Calculated properties

m-HfO2, defect pair of Ta replacing Hf and H in an interstitial position, M_tot = 1 μ_B at q = -1, M_tot = 2 μ_B at q = -2, metastable state at q = -1; HSE06 + one-dimensional multiphonon theory (remark: the pair isn't bound at some charges; such values missed their lab check badly, and real capture can be far faster); direct multiphonon capture cross-section at 300 K (electron capture at charge -1) 7e-17 cm²; direct multiphonon capture cross-section at 150 K (electron capture at charge -1) 1.4e-17 cm²; direct multiphonon capture cross-section at 450 K (electron capture at charge -1) 1.5e-16 cm²; direct multiphonon capture coefficient at 300 K (electron capture at charge -1) 6.6e-10 cm³/s; activation energy of the capture cross-section near 300 K (electron capture at charge -1) 0.05 eV
wurtzite GaN (P63mc), Li on Ga's site next to Mg on Ga's site, net spin 2 μB at charge -1 and 1 μB at charge -2; r2SCAN + one-dimensional multiphonon theory with HSE06 coupling (remark: the pair isn't bound at some charges; from an extrapolated curve; near or past the s-wave limit, so it only shows fast capture; such values missed their lab check badly, and real capture can be far faster); direct multiphonon capture cross-section at 300 K (hole capture at charge -2) 3e-14 cm²
4H-CSi, defect pair of N replacing C and the Si vacancy, on a hexagonal C lattice site and a quasi-cubic Si lattice site, total spin moment 1 μB in the -2 charge state and 0 μB in the -3 charge state; DD-r2SCAN + one-dimensional multiphonon theory with HSE06 coupling (remark: such values missed their lab check badly, and real capture can be far faster); direct multiphonon capture cross-section at 300 K (electron capture at charge -2) 5.4e-20 cm²
anatase TiO2 (I41/amd), N on O's site, net spin 0 μB at charge +1 and 1 μB at charge 0, in a metastable form at charge +1; HSE06 + one-dimensional multiphonon theory (remark: one charge is never the lowest (negative U); a lower electronic state was found; the host also self-traps holes; such values missed their lab check badly, and real capture can be far faster); direct multiphonon capture cross-section at 300 K (hole capture at charge 0) 3.1e-15 cm²; direct multiphonon capture cross-section at 150 K (hole capture at charge 0) 4.6e-15 cm²; direct multiphonon capture cross-section at 450 K (hole capture at charge 0) 2.4e-15 cm²; direct multiphonon capture coefficient at 300 K (hole capture at charge 0) 2.9e-08 cm³/s; activation energy of the capture cross-section near 300 K (hole capture at charge 0) -0.02 eV
diamond-cubic Ge, defect pair of As on a lattice site and P on a lattice site, M_tot = 1 μ_B at q = +1, M_tot = 0 μ_B at q = 0, metastable state at q = 0; HSE06 + one-dimensional multiphonon theory (remark: the pair isn't bound at some charges; such values missed their lab check badly, and real capture can be far faster); direct multiphonon capture cross-section at 300 K (hole capture at charge 0) 5e-16 cm²; direct multiphonon capture cross-section at 150 K (hole capture at charge 0) 7.7e-17 cm²; direct multiphonon capture cross-section at 450 K (hole capture at charge 0) 9.7e-16 cm²; direct multiphonon capture coefficient at 300 K (hole capture at charge 0) 9.4e-09 cm³/s; activation energy of the capture cross-section near 300 K (hole capture at charge 0) 0.05 eV
wurtzite AlN, Mn replacing Al, total spin moment of 2 μB in the +2 charge state and 3 μB in the +1 charge state; HISS + one-dimensional multiphonon theory with HSE06 coupling (remark: other routes probably dominate; such values missed their lab check badly, and real capture can be far faster); direct multiphonon capture cross-section at 300 K (hole capture at charge +1) 1.1e-21 cm²
wurtzite OZn (#186), Ru replacing Zn, M_tot = 0 μ_B at q = +2, M_tot = 1 μ_B at q = +1, metastable state at q = +1; HISS + one-dimensional multiphonon theory with HSE06 coupling (remark: a lower electronic state was found; from an extrapolated curve; other routes probably dominate; such values missed their lab check badly, and real capture can be far faster); direct multiphonon capture cross-section at 300 K (electron capture at charge +2) 9e-15 cm²
monoclinic O2Zr, C replacing O, O site with 3 Zr ligands, mean bond length 2.09 Å, net spin moment 1 μB when the charge is +5 and 0 μB when it is +4, metastable geometry at charge +5; HISS + one-dimensional multiphonon theory with HSE06 coupling (remark: it has rearranged away from the named sites; one charge is never the lowest (negative U); one vibration describes it poorly; the host also self-traps holes; the repulsion is overstated; such values missed their lab check badly, and real capture can be far faster); direct multiphonon capture cross-section at 300 K (hole capture at charge +4) 1.4e-23 cm²
sphalerite (SZn), N replacing S, total spin moment of 1 μB in the 0 charge state and 0 μB in the -1 charge state; HSE06 + one-dimensional multiphonon theory (remark: one vibration describes it poorly; other routes probably dominate; such values missed their lab check badly, and real capture can be far faster); direct multiphonon capture cross-section at 300 K (electron capture at charge 0) 3e-24 cm²; direct multiphonon capture cross-section at 450 K (electron capture at charge 0) 2.3e-22 cm²; direct multiphonon capture coefficient at 300 K (electron capture at charge 0) 7.8e-17 cm³/s
GaInO4Zn (#10), defect pair of Zn on the Ga site and the Ga vacancy, ordered cations, spin moment of 3 μB in the +1 charge state and 2 μB in the 0 charge state, with the +1 state in a metastable geometry; DD-r2SCAN + one-dimensional multiphonon theory with HSE06 coupling (remark: the same atoms are lower as another defect; from an extrapolated curve; other routes probably dominate; depends on where the coupling is taken; such values missed their lab check badly, and real capture can be far faster); direct multiphonon capture cross-section at 300 K (electron capture at charge +1) 2.8e-22 cm²
α-Al2O3 (R-3c), F on O's site next to interstitial H, net spin 1 μB at charge -1 and 0 μB at charge -2, in a metastable form at charge -1; r2SCAN + one-dimensional multiphonon theory with HSE06 coupling (remark: one charge is never the lowest (negative U); it has rearranged away from the named sites; such values missed their lab check badly, and real capture can be far faster); direct multiphonon capture cross-section at 300 K (electron capture at charge -1) 2.6e-19 cm²
2H-WSe2 (P63/mmc), interstitial H, net spin 0 μB at charge +1 and 1 μB at charge 0; r2SCAN + one-dimensional multiphonon theory with HSE06 coupling (remark: from an extrapolated curve; near or past the s-wave limit, so it only shows fast capture; such values missed their lab check badly, and real capture can be far faster); direct multiphonon capture cross-section at 300 K (electron capture at charge +1) 3.1e-13 cm²